Simulation summary

InGaZnO₄ in a low-density amorphous state at 5.53 g/cm³, O atom (bonded to 1 In, 1 Ga and 1 Zn; 2.71 Å from the defect) at an O vacancy holding one H (charge +1; as H on metal; the missing O was bonded to 1 In, 1 Ga and 2 Zn; nearest metals Ga at 1.9 Å, Zn at 2.0 Å, In at 2.3 Å, Zn at 2.6 Å and Ga at 3.5 Å); r2SCAN (remark: not checked against measurements; a learned potential made the glass; without the cell's charged background, about 0.2 eV higher per unit of positive charge; with the core hole its sign may differ); initial-state O 1s binding-energy shift (relative to its element's mean in the defect-free film): 0.27 eV; initial-state O 1s binding-energy shift (relative to the same atom without the defect): 0.51 eV